Fm-3m Ag(100)/Pnma Sn2S3(001) stack
functional: r2SCAN+rVV10 with HSE06 band edges
remark: this method failed a lab check: a barrier's change between two metals on one substrate
Schottky barrier Φn: 0.313 eV
Schottky barrier Φp: 0.911 eV